Li2CoGeS4 [No. 7], neutral Li on the Ge site (Li_Ge), supercell of 32 atoms by PBEsol (remark: doubtful: the moment doesn't fit the electron count, so bands are partly filled on this k-mesh) → total magnetization of the cell 14.26 μ_B, highest spin moment of any atom 2.246 μ_B